Calculated properties

a-Ta₂O₅–HfO₂–TiO₂ (53.8 mol% Ta₂O₅, 26.2 mol% HfO₂, 20 mol% TiO₂) by r2SCAN+rVV10 (remark: a learned potential made the glass) → mean Born charge of Hf 5.41 e, mean Born charge of O -2.49 e, mean Born charge of Ta 6.09 e, mean Born charge of Ti 4.78 e
amorphous SnO₂/In₂O₃-doped ZnO (8.6 mol% SnO₂ and 7.5 mol% In₂O₃) by r2SCAN+rVV10 (remark: a learned potential made the glass) → mean Born charge of In 3.17 e, mean Born charge of O -2.08 e, mean Born charge of Sn 3.84 e, mean Born charge of Zn 2.11 e
a-As₄₅Te₂₉Se₂₆ by r2SCAN+rVV10 (remark: a learned potential made the glass) → mean Born charge of As 1.15 e, mean Born charge of Se -1.33 e, mean Born charge of Te -0.55 e
a-HfO₂–Ta₂O₅–La₂O₃ (85.7 mol% HfO₂, 11.4 mol% Ta₂O₅, 2.9 mol% La₂O₃) by r2SCAN+rVV10 (remark: a learned potential made the glass) → mean Born charge of Hf 5.06 e, mean Born charge of La 4.38 e, mean Born charge of O -2.50 e, mean Born charge of Ta 5.87 e
amorphous Al77Ti23 oxide by r2SCAN+rVV10 (remark: a learned potential made the glass) → mean Born charge of Al 2.94 e, mean Born charge of O -2.01 e, mean Born charge of Ti 4.24 e
a-Al₂O₃-Y₂O₃ (molar ratio 77:23) by r2SCAN+rVV10 (remark: a learned potential made the glass) → mean Born charge of Al 2.74 e, mean Born charge of O -1.95 e, mean Born charge of Y 3.60 e
a-SiO₂–Al₂O₃–B₂O₃–P₂O₅ (76.5 mol% SiO₂, 12.3 mol% Al₂O₃, 7.4 mol% B₂O₃, 3.7 mol% P₂O₅) by r2SCAN+rVV10 (remark: a learned potential made the glass) → mean Born charge of Al 2.69 e, mean Born charge of B 2.25 e, mean Born charge of O -1.60 e, mean Born charge of P 3.49 e, mean Born charge of Si 3.21 e
a-In₂O₃-SnO₂ (42.9 mol% In₂O₃, balance SnO₂) by r2SCAN+rVV10 (remark: a learned potential made the glass) → mean Born charge of In 3.34 e, mean Born charge of O -2.13 e, mean Born charge of Sn 4.03 e
amorphous La50Nb24Zr21Hf5 oxide by r2SCAN+rVV10 (remark: a learned potential made the glass) → mean Born charge of Hf 4.84 e, mean Born charge of La 4.29 e, mean Born charge of Nb 5.62 e, mean Born charge of O -2.55 e, mean Born charge of Zr 4.97 e
a-Ge₃₈Se₃₄S₂₈ by r2SCAN+rVV10 (remark: a learned potential made the glass) → mean Born charge of Ge 2.37 e, mean Born charge of S -1.59 e, mean Born charge of Se -1.36 e
a-Se₅₈Sb₂₂Ge₂₀ by r2SCAN+rVV10 (remark: a learned potential made the glass) → mean Born charge of Ge 2.42 e, mean Born charge of Sb 2.56 e, mean Born charge of Se -1.80 e
a-ZrO₂–HfO₂–La₂O₃–TiO₂ (40 mol% ZrO₂, 28.6 mol% HfO₂, 14.3 mol% La₂O₃, 17.1 mol% TiO₂) by r2SCAN+rVV10 (remark: a learned potential made the glass) → mean Born charge of Hf 4.94 e, mean Born charge of La 4.28 e, mean Born charge of O -2.54 e, mean Born charge of Ti 4.61 e, mean Born charge of Zr 5.02 e
a-Nb₂O₅–SiO₂ (37.9 mol% Nb₂O₅, 62.1 mol% SiO₂) by r2SCAN+rVV10 (remark: a learned potential made the glass; the cells have voids) → mean Born charge of Nb 5.48 e, mean Born charge of O -2.08 e, mean Born charge of Si 3.79 e
amorphous Pb50Ba35Bi15 oxide by r2SCAN+rVV10 (remark: a learned potential made the glass) → mean Born charge of Ba 2.75 e, mean Born charge of Bi 2.97 e, mean Born charge of O -2.44 e, mean Born charge of Pb 2.41 e
a-TiO₂–Ta₂O₅–PbO–SiO₂ (64.4 mol% TiO₂, 13 mol% Ta₂O₅, 13.6 mol% PbO, 9 mol% SiO₂) by r2SCAN+rVV10 (remark: a learned potential made the glass) → mean Born charge of O -2.55 e, mean Born charge of Pb 3.42 e, mean Born charge of Si 4.13 e, mean Born charge of Ta 6.25 e, mean Born charge of Ti 5.14 e
amorphous Si51Ca39B10 oxynitride with 18% N by r2SCAN+rVV10 (remark: a learned potential made the glass) → mean Born charge of B 1.91 e, mean Born charge of Ca 2.37 e, mean Born charge of N -2.08 e, mean Born charge of O -1.82 e, mean Born charge of Si 3.07 e
a-B₂O₃–La₂O₃–SiO₂–TiO₂ (54.4 mol% B₂O₃, 21.1 mol% La₂O₃, 12.3 mol% SiO₂, 12.3 mol% TiO₂) by r2SCAN+rVV10 (remark: a learned potential made the glass) → mean Born charge of B 2.29 e, mean Born charge of La 4.07 e, mean Born charge of O -1.87 e, mean Born charge of Si 3.34 e, mean Born charge of Ti 4.02 e
amorphous In91Si9 oxide by r2SCAN+rVV10 (remark: a learned potential made the glass) → mean Born charge of In 3.25 e, mean Born charge of O -2.10 e, mean Born charge of Si 3.26 e
amorphous As17Sb13Se44Te26 by r2SCAN+rVV10 (remark: a learned potential made the glass) → mean Born charge of As 1.94 e, mean Born charge of Sb 3.10 e, mean Born charge of Se -1.78 e, mean Born charge of Te 0.03 e
a-Al₂O₃–MgO–P₂O₅–SiO₂ (48.8 mol% Al₂O₃, 27.2 mol% MgO, 11.2 mol% P₂O₅, 12.8 mol% SiO₂) by r2SCAN+rVV10 (remark: a learned potential made the glass) → mean Born charge of Al 2.76 e, mean Born charge of Mg 2.07 e, mean Born charge of O -1.74 e, mean Born charge of P 3.48 e, mean Born charge of Si 3.13 e
amorphous B39N27H23Si11 at 2.801 g/cm³ by r2SCAN+rVV10 (remark: a learned potential made the glass; the glass is under strong stress) → mean Born charge of B 0.95 e, mean Born charge of H -0.22 e, mean Born charge of N -2.39 e, mean Born charge of Si 2.90 e
a-In₂O₃-ZnO (42.9 mol% In₂O₃, balance ZnO) by r2SCAN+rVV10 (remark: a learned potential made the glass) → mean Born charge of In 3.21 e, mean Born charge of O -2.13 e, mean Born charge of Zn 2.12 e
a-Al₂O₃–La₂O₃–SiO₂ (56.9 mol% Al₂O₃, 26.6 mol% La₂O₃, 16.5 mol% SiO₂) by r2SCAN+rVV10 (remark: a learned potential made the glass) → mean Born charge of Al 2.70 e, mean Born charge of La 3.95 e, mean Born charge of O -2.01 e, mean Born charge of Si 3.18 e
amorphous Sb19Ge18Se45Te18 by r2SCAN+rVV10 (remark: a learned potential made the glass) → mean Born charge of Ge 2.41 e, mean Born charge of Sb 2.84 e, mean Born charge of Se -1.74 e, mean Born charge of Te -1.16 e
a-Ge₂₈Se₂₇Te₂₆Sb₁₉ by r2SCAN+rVV10 (remark: a learned potential made the glass) → mean Born charge of Ge 2.29 e, mean Born charge of Sb 2.69 e, mean Born charge of Se -2.32 e, mean Born charge of Te -1.98 e
a-Ge₃₅Te₃₅Se₃₀ by r2SCAN+rVV10 (remark: a learned potential made the glass) → mean Born charge of Ge 2.22 e, mean Born charge of Se -1.67 e, mean Born charge of Te -0.78 e
a-Se₃₇Ge₂₆Te₁₉Si₁₈ by r2SCAN+rVV10 (remark: a learned potential made the glass) → mean Born charge of Ge 1.60 e, mean Born charge of Se -1.56 e, mean Born charge of Si 2.19 e, mean Born charge of Te -1.31 e
amorphous As40Ge20Se40 by r2SCAN+rVV10 (remark: a learned potential made the glass) → mean Born charge of As 0.31 e, mean Born charge of Ge 2.21 e, mean Born charge of Se -1.42 e
a-Hf₁₆.₆₇O₆₆.₆₇Si₁₆.₆₇ by r2SCAN+rVV10 (remark: a learned potential made the glass) → mean Born charge of Hf 4.52 e, mean Born charge of O -2.01 e, mean Born charge of Si 3.47 e
a-GeO₂–Nb₂O₅–Bi₂O₃ (85.7 mol% GeO₂, 10.3 mol% Nb₂O₅, 4 mol% Bi₂O₃) by r2SCAN+rVV10 (remark: a learned potential made the glass; the cells have voids) → mean Born charge of Bi 3.36 e, mean Born charge of Ge 3.49 e, mean Born charge of Nb 5.18 e, mean Born charge of O -1.84 e
a-Se₄₀Sb₃₉Te₂₁ by r2SCAN+rVV10 (remark: a learned potential made the glass) → mean Born charge of Sb 3.56 e, mean Born charge of Se -2.47 e, mean Born charge of Te -1.91 e
a-Si₀.₃₁Al₀.₂₉B₀.₂₉La₀.₁₁O₀.₆₉N₀.₆₄ by r2SCAN+rVV10 (remark: a learned potential made the glass) → mean Born charge of Al 2.78 e, mean Born charge of B 2.00 e, mean Born charge of La 3.97 e, mean Born charge of N -2.26 e, mean Born charge of O -1.96 e, mean Born charge of Si 3.21 e